DFT results

PBE0 run on monoclinic ZrO2, gallium-strontium pair (Ga_Zr–Sr_Zr) (remark: the host may rearrange around Ga_Zr–Sr_Zr(-1); the host may rearrange around Sr_Zr(0)) finished: pairing energy (energy cost of separating the pair) for (Ga_Zr-Sr_Zr) (q = -1) from Ga_Zr (q = -1) + Sr_Zr (q = 0) = 1.45 eV